DFT results

Q: What does SOGGA give for Ag3LaSb2 (P-3m1) (remark: without LO-TO splitting)?
A: The highest phonon wavenumber at q = 0 (without LO–TO splitting) is 157 1/cm.

Task: estimate the SevenNet-l3i5 (machine-learned potential) result for CaF6Li2Mg (R3) (remark: without LO-TO splitting).
Answer: highest phonon wavenumber at q = 0 (without LO–TO splitting) 433 1/cm

Q: What does MACE-MPA-0 (machine-learned potential) give for SrRhO3 (P63/mmc) (remark: without LO-TO splitting)?
A: The highest phonon wavenumber at q = 0 (without LO–TO splitting) is 610 1/cm.

Q: What does PET-OMat-S (machine-learned potential) give for CuNi4SbSn2 (I4/mmm) (remark: without LO-TO splitting)?
A: The highest phonon wavenumber at q = 0 (without LO–TO splitting) is 227 1/cm.

Q: What does LDA give for CaI4In2 (C2/m) (remark: without LO-TO splitting)?
A: The highest phonon wavenumber at q = 0 (without LO–TO splitting) is 192 1/cm.

Task: estimate the MACE-MPA-0 (machine-learned potential) result for CdO4SiZn (P2/m) (remark: without LO-TO splitting).
Answer: highest phonon wavenumber at q = 0 (without LO–TO splitting) 704 1/cm

Task: estimate the WC result for AgCaSe2 (P4/mmm) (remark: without LO-TO splitting).
Answer: highest phonon wavenumber at q = 0 (without LO–TO splitting) 254 1/cm

Q: What does Tersoff (force field) give for Ge7Si (P-4m2) (remark: without LO-TO splitting)?
A: The highest phonon wavenumber at q = 0 (without LO–TO splitting) is 433 1/cm.

Task: estimate the SevenNet-0 (machine-learned potential) result for Co4CuTi5 (P4/mmm) (remark: without LO-TO splitting).
Answer: highest phonon wavenumber at q = 0 (without LO–TO splitting) 220 1/cm

Task: estimate the PET-MAD-S 1.6 (machine-learned potential) result for Ge3Mo4W (I4/mcm) (remark: without LO-TO splitting).
Answer: highest phonon wavenumber at q = 0 (without LO–TO splitting) 309 1/cm

Task: estimate the PET-OMAD-S (machine-learned potential) result for Ge2SSn2Te3 (Pmmm) (remark: without LO-TO splitting).
Answer: highest phonon wavenumber at q = 0 (without LO–TO splitting) 163 1/cm

Q: What does MACE-MPA-0+D3(BJ) (machine-learned potential) give for a freestanding sheet of Br2Cd (remark: without LO-TO splitting)?
A: The highest phonon wavenumber at q = 0 (without LO–TO splitting) is 175 1/cm.